[RPBE//r2SCAN+rVV10] otherwise hydrogen-covered silicon (001)-(2×1) surface, reaction GeH3* → GeH* + H2(g) (elimination from an adsorbed fragment; the group's H leaves with one of its own H atoms) at the two atoms of one dimer (Si-GeH3 and Si-H), 2.36 nm² cell (remark: not checked against measurements; the surface rearranged as it relaxed): energy change of reaction, final state = separated products = 1.33 eV, reaction energy ΔE before by-product desorption, products adsorbed = 1.25 eV, desorption energy E_des (gaseous product) = 0.08 eV
[rev-vdW-DF2] NH* → H* + N* on the Si-terminated (011) facet of RhSi (MnP structure type, axes b < a < c) (remark: not checked against measurements): reaction energy for separately adsorbed reactants and products = 0.60 eV
[HSE06-D3(BJ)//r2SCAN+rVV10] amorphous SiO2 with 4.1 OH per 100 Å² of surface, reaction [C2H3O2]* + HfCp2Me2 → Me* + [C2H3O2]Hf(C5H5)2Me (HfCp2Me2 = bis(cyclopentadienyl)dimethylhafnium) at a full inhibitor layer of acetic acid (bound by AcOH + OH* → C2H3O2* + H2O; 3.4 per nm²), less one molecule per cell,, 1.45 nm² cell (remark: not checked against measurements; one patch of a glass that a learned potential made; the slab has a lower form): ΔEr for forming the adsorbed products from the non-interacting reactants = -1.99 eV, ΔEr for non-interacting reactants going to non-interacting products = -0.81 eV
[RPBE//rev-vdW-DF2] decomposition of chemisorbed or physisorbed AlClI2 to surface-bound AlI2 and Cl on Al/Rh-terminated RhAl(110) (remark: this method puts whole depositions too far uphill; a pose with a barely broken bond is lower): reaction energy for separately adsorbed reactants and products = -0.01 eV
[RPBE//rev-vdW-DF2] the reaction MoO(OH)I2* + H* → MoOI2* + H2O* on Mo(111) (remark: this method puts whole depositions too far uphill; a bond is so stretched that an adsorbate may be little more than its pieces): reaction energy for separately adsorbed reactants and products = 1.00 eV
[r2SCAN+rVV10] otherwise hydrogen-covered silicon (001)-(2×1) surface, reaction GaCl3(g) → GaCl2* + Cl* (dissociative adsorption) at the two atoms of one dimer (bare Ge and bare Ge), 2.36 nm² cell (remark: not checked against measurements): energy of the product at the best site found, relative to the separated reactants = -2.17 eV
[RPBE//rev-vdW-DF2] Mo(NH2)Cl4* rearrangement to Mo(HCl)(NH)Cl3* over Mo/N-terminated β-Mo2N(001) (remark: this method puts whole depositions too far uphill): reaction energy for separately adsorbed reactants and products = 1.33 eV
[r2SCAN+rVV10] NiAl(110) bearing 1.1 Cl per nm² on the terrace, etch step *NiCl + *Cl → NiCl2(g) (the Ni is an adatom, and takes Cl from the terrace), 0.92 nm² cell (remark: not checked against measurements; the open-shell product is less sure): ΔE_rxn including desorption of the products = 2.62 eV, desorption energy of the gas-phase product from its most stable adsorbed configuration found = 2.84 eV
[optB88-vdW//r2SCAN+rVV10] bare Ru(0001) surface, reaction Ta(NtBu)(NMe2)3 → C10H26N4Ta* + H* (by C-H scission; Ta(NtBu)(NMe2)3 = (tert-butylimido)tris(dimethylamido)tantalum), 1.01 nm² cell (remark: not checked against measurements): ΔEr for forming the adsorbed products from the non-interacting reactants = -3.63 eV
[r2SCAN+rVV10] hydroxylated m-ZrO2(-111) with 4.5 × 10¹⁴ bridging OH/cm², reaction O-H* + Ru(PhEt)(Et-chd) → O-Ru(Et-chd)(PhEt·H)* (Ru(PhEt)(Et-chd) = (1-ethyl-1,4-cyclohexadiene)(ethylbenzene)ruthenium), 1.33 nm² cell (remark: not checked against measurements): ΔEr for forming the adsorbed products from the non-interacting reactants = 0.00 eV
[rev-vdW-DF2] dissociation of SiH2I2* into SiHI2* and H* on the Si-terminated TiSi(210) surface (lattice parameters b < c < a) (remark: not checked against measurements; a bond is so stretched that an adsorbate may be little more than its pieces): reaction energy for separately adsorbed reactants and products = -0.22 eV
[r2SCAN+rVV10//rev-vdW-DF2] surface reaction CH2C(O)CHC(CH)O(ads) + O(ads) → CH2C(O)CHC(C)O(ads) + OH(ads) on Co(0001) (remark: not checked against measurements; its magnetic state may differ from rev-vdW-DF2's): reaction energy for separately adsorbed reactants and products = 0.37 eV
[HSE06-D3(BJ)//r2SCAN+rVV10] a-Si3N4 surface bearing 4.3 NH2 groups and 4.3 NH groups per nm², reaction NH2* + imidazole → N2C3H3* + NH3, 1.16 nm² cell (remark: not checked against measurements; its edge-sharing tetrahedra may be unusually reactive; one patch of a glass that a learned potential made; other bonds change too; the slab has a lower form): ΔEr for forming the adsorbed products from the non-interacting reactants = -0.65 eV, ΔEr for non-interacting reactants going to non-interacting products = -0.49 eV, desorption energy E_des of the gas-phase product = 0.17 eV
[RPBE//rev-vdW-DF2] CHCHO* → C2H2* + O* on Ir(211) (remark: not checked against measurements): reaction energy for separately adsorbed reactants and products = -0.42 eV
[RPBE//r2SCAN+rVV10] Si(001)-2×1 surface with a single subsurface C atom beneath the reactive site, otherwise clean, reaction SiH3* → SiH2* + H* (decomposition of an adsorbed fragment; the group's H moves to a surface Si atom that is three or more bonds from its site, and its Si atom bonds to a surface Si atom that is two bonds from its site) at the two atoms of one dimer (Si-SiH3 and Si-H), 2.36 nm² cell (remark: not checked against measurements): ΔE_rxn, product at the best site found = -1.21 eV
[RPBE//rev-vdW-DF2] reaction Ti(N(CH3)2)2(NH2)Cl2* → Ti(N(CH3)2)2(HCl)(NH)Cl* on N/Ti-terminated TiN(100) (remark: this method puts whole depositions too far uphill): reaction energy for separately adsorbed reactants and products = 1.33 eV
[rev-vdW-DF2] the reaction NH2NH* → NH2* + NH* on W(110) (remark: not checked against measurements): reaction energy for separately adsorbed reactants and products = -2.41 eV
[optB88-vdW//rev-vdW-DF2] the reaction CH3CH(CH2)NCHCNC* → CH3C(CH2)NCHCNC* + H* on Ni-terminated δ-Ni2Si(100) (axes b < a < c) (remark: not checked against measurements): reaction energy for separately adsorbed reactants and products = 0.01 eV
[r2SCAN+rVV10//rev-vdW-DF2] the reaction Ti(CH3)F3* + H* → TiF3* + CH4* on Al-terminated γ-TiAl(110) (remark: this method puts whole depositions too far uphill; the energy of spin polarization is rev-vdW-DF2's; the slab's lower magnetic state isn't used): reaction energy for separately adsorbed reactants and products = 0.71 eV
[r2SCAN on r2SCAN+rVV10 geometries] amorphous silicon oxycarbide with 9% C and no H (modelled as Si42C10O64), reaction Si-C + H2 → Si-H + H-C of one molecule with one Si-C bond, at one 1.89 Å bond picked as typical, with the attacked Si bonded to 2 O and 2 C, and the leaving C to 4 Si at angles of 84°, 103° and 112° to the bond (remark: the same calculation in r2SCAN+rVV10 missed its lab check on reaction energies; the glass is a bond-switching model): ΔEr with respect to the isolated gas molecule and the empty glass host (exothermic if < 0) = 0.76 eV
[rev-vdW-DF2] elementary step CH2C* → CHC* + H* on Si-terminated MoSi2(10-11) (hexagonal phase) (remark: not checked against measurements): reaction energy for separately adsorbed reactants and products = -0.06 eV
[r2SCAN+rVV10//rev-vdW-DF2] surface reaction CHC(O)CH2O(ads) + O(ads) → CHC(O)CHO(ads) + OH(ads) on Cu(111) (remark: not checked against measurements): reaction energy for separately adsorbed reactants and products = -0.07 eV
[rev-vdW-DF2//r2SCAN+rVV10] amorphous MoO3 with 4.1 OH per nm² (a model of molybdenum's native oxide), reaction O-H* + Mo(cht)(CO)3 → O-Mo(CO)3(cht·H)* (Mo(cht)(CO)3 = tricarbonyl(cycloheptatriene)molybdenum), 1.46 nm² cell (remark: not checked against measurements; one patch of a glass that a learned potential made): E(adsorbed products) − E(separated reactants), with the surface annealed = -1.02 eV
[optB88-vdW//rev-vdW-DF2] the reaction COH* → OH* + C* on Al-terminated Al3Ti(110) (remark: not checked against measurements): reaction energy for separately adsorbed reactants and products = -1.37 eV